{"compound": "clean TiN(100)", "system": "inhibitor layer of phenylphosphonic acid (bound by PhPO3H2 → PC6H6O3* + ½ H2), supercell area 1.78 nm², surface density 0.6 molecules per nm²", "method": "r²SCAN+rVV10", "remark": "its electronic state is in doubt", "fraction of the surface covered by the molecules' van der Waals spheres": 0.26, "diameter of the widest opening [Å]": 10.1, "mean height of the molecules' top atoms above the surface [Å]": 4.5}
{"compound": "amorphous HfO2 surface with an OH density of 6.7 nm⁻²", "system": "trimethylgallium adsorbed on a full inhibitor layer of (dimethylamino)trimethylsilane (bound by SiMe3(NMe2) + H* → SiC3H9* + C2H7N; 2.5 per nm²), A = 1.19 nm² per cell", "method": "r²SCAN+rVV10", "remark": "one patch of a glass that a learned potential made", "shortest distance from the molecule's Ga to the surface's O [Å]": 2.09, "height of the precursor's Ga above the undisturbed layer's top heavy atom [Å]": -3.3, "net Bader charge of the adsorbed molecule [e]": -0.06}
{"compound": "amorphous SiO2 surface with an OH density of 4.1 nm⁻²", "system": "reaction Mo(MeCp)(CO)2(NO) → Mo(MeCp)(CO)(NO)* + CO (Mo(MeCp)(CO)2(NO) = dicarbonyl(methylcyclopentadienyl)(nitrosyl)molybdenum) at a full inhibitor layer of bis(dimethylamino)dimethylsilane (bound by SiMe2(NMe2)2 + H* → SiC4H12N* + C2H7N; 2.1 per nm²), A = 1.45 nm² per cell", "method": "r²SCAN+rVV10", "remark": "not checked against measurements; one patch of a glass that a learned potential made; the slab has a lower form", "reaction energy (from the separated reactants to the adsorbed products) [eV]": 1.41}